Calculated properties

Ni solute at a Σ7 (111) twist boundary in fcc Cu, one solute atom per 1.16 nm²
functional: r2SCAN
remark: this method missed its lab check
minimum segregation energy over all sites, relative to a substitutional site in bulk Cu (negative if bound): 0.02 eV